Bis(ethylcyclopentadienyl)ruthenium adsorbed on a full inhibitor layer of bis(dimethylamino)dimethylsilane (bound by SiMe2(NMe2)2 + H* → SiC4H12N* + C2H7N; 1.7 per nm²), less one molecule per cell, on amorphous HfO$_2$ with 6.7 OH per 100 Å² of surface (1.19 nm² supercell) was studied in r²SCAN+rVV10 (remark: one patch of a glass that a learned potential made), where its net Bader charge of the adsorbed molecule equals 0.01 e.
Mg-Si co-doped wurtzite AlN with 4.17% Mg and 4.17% Si on the cation sites (σ = 0, Al$_{44}$Mg$_2$Si$_2$N$_{48}$ SQS (one configuration), homogeneous P reversal, wurtzite → h-BN-like → inverted wurtzite) was studied in LDA (remark: the same calculation in r2SCAN+rVV10 missed its lab check; real films switch at far lower fields), where its intrinsic coercive field from the path's steepest slope (forward) equals 28.8 MV/cm and its intrinsic coercive field from the path's steepest slope (backward) equals 28.9 MV/cm.
a 180° domain wall lying on (11$\bar{2}$0) in R3c LiNb$_{0.136}$Ta$_{0.864}$O$_3$ (the Y wall, one random arrangement of 220 sites) was studied in r²SCAN on r²SCAN+rVV10 geometries (remark: not checked against measurements), where its wall energy equals 89 mJ/m² and its mean barrier for the wall to move one step, held flat equals 25 mJ/m².
Within LAK on r²SCAN geometries, an O atom (bonded to 1 In, 1 Ga and 2 Zn at 1.89 to 2.25 Å) in amorphous indium gallium zinc oxide with an atomic ratio of In:Ga:Zn = 4:2:3 (quenched structure 6, no defects) (remark: such values missed their lab check; a learned potential made the glass) is found to have a quadrupole coupling C_Q of ¹⁷O of 3.60 MHz.
The reaction Ru(acac)2(CO)2 → Ru(acac)2(CO)* + CO* (Ru(acac)2(CO)2 = bis(acetylacetonato)dicarbonylruthenium) on clean Ru(0001) surface (1.57 nm² supercell) was studied in RPBE//r²SCAN+rVV10 (remark: r2SCAN+rVV10 missed its lab check on barriers; the adsorbed molecule has a nearly broken bond), where its activation barrier (from the adsorbed state) equals 0.42 eV.
Within rev-vdW-DF2, the reaction 1/2 [ScBr3]2(g) + 3 [AlI3]2(g) + 6 H2(g) → Al3Sc(s) + 3 AlBrI2(g) + 12 HI(g) (remark: this method missed its lab check, putting depositions too far uphill) is found to have an electronic reaction energy of 14.32 eV, a reaction free energy with each gas at 1 bar (200 °C) of 9.75 eV, a reaction free energy with each gas at 1 bar (300 °C) of 8.91 eV and a reaction free energy with each gas at 1 bar (400 °C) of 8.09 eV.
the gas-phase dissociative electron attachment e⁻ + BH(NEt2) → BH⁻ + NEt2 was studied in PBE0-D3(BJ)//ωB97X-D3(BJ) (remark: not checked against measurements), where its thermochemical threshold energy at 0 K equals 4.45 eV.
Within HSE06 on r²SCAN geometries, an O atom (bonded to 2 In and 1 Ga at 1.87 to 2.20 Å) in InGaZnO$_4$ in the amorphous state (quenched structure 8, no defects) (remark: such values missed their lab check; a learned potential made the glass) is found to have a quadrupole coupling C_Q of ¹⁷O of 4.29 MHz.
Within r²SCAN ΔSCF on HSE06 geometries, an N atom (bonded to 3 Si at 1.68 to 1.82 Å; 2.8 Å from the defect's centre; 5.1 Å into the amorphous Si3N4 from the interface at the metal face (0001) of Al0.25Ga0.75N) at an N dangling bond (backed by two Si) (charge -1; 3.2 Å into the amorphous Si3N4 from the interface at the metal face (0001) of Al0.25Ga0.75N) in a stack of Si$_3$N$_4$/Al$_{0.25}$Ga$_{0.75}$N system (polar Al$_{0.25}$Ga$_{0.75}$N orientations) (remark: atoms' shifts narrowly missed their lab check; one small model of the interface; the defect has rebonded away from its first site) is found to have a core-level N 1s binding-energy shift (relative to the same atom without the defect) of -0.30 eV.
Within HSE06-D3(BJ)//r²SCAN+rVV10 with a ωB97M-V cluster correction, the reaction H* + H* → H2(g) (recombinative desorption) at the two atoms of the upper terrace's last dimer (Si-H and Si-H) on H-terminated Si(001)-(2×1) stepped surface whose SB step edges are rebonded (4.73 nm² surface cell) (remark: not checked against measurements; a bare dimer is flat rather than buckled in some state) is found to have a reaction energy (to the adsorbed products, before desorption) of 2.20 eV.
An In atom (bonded to 3 C, and to 3 Cu of the surface) of intact adsorbed InMe3 on clean Cu(111) surface (surface coverage 1.14 nm⁻²) was studied in PBEsol ΔSCF on r²SCAN+rVV10 geometries (remark: its lab check passed, but had no case like this; its calibration, in a metal, may not carry over; at best metastable, as a reacted form is lower), where its core-level In 3d5/2 binding energy (from the Fermi level, calibrated to one measured line) equals 443.07 eV.
Within LC-ωPBE-D3(BJ)/SMD//B3LYP-D4, the aqueous cleavage of the Si-O bond of Si(OH)-O at a bridgehead of the cage Si(OSiH2O)3SiH (a cluster model of SiO2) by H3PO4 (3 added explicit waters, c(etchant) = 1 mol/L, along the associative path) (remark: this method missed its lab check) is found to have a Gibbs energy of the reactant complex relative to the separated reactants (25 °C) of 17.7 kJ/mol, a Gibbs energy of the first transition state relative to the separated reactants (Si-O forms, 25 °C) of 61.4 kJ/mol, a Gibbs energy of the intermediate relative to the separated reactants (adduct, 25 °C) of 50.8 kJ/mol, a Gibbs energy of the second transition state relative to the separated reactants (Si-O breaks and H transfer, 25 °C) of 66.5 kJ/mol and a Gibbs energy of the product complex relative to the separated reactants (25 °C) of 19.8 kJ/mol.